Computed values

formula & space group & method & volume [Å3/atom] \\
\hline
BaAuGe & P$\bar{6}$m2 & PET-OMat-S (machine-learned potential) & 28.8 \\
Hf2MnIr2NiAl2 & P-4m2 & vdW-DF3-opt1 & 14.6 \\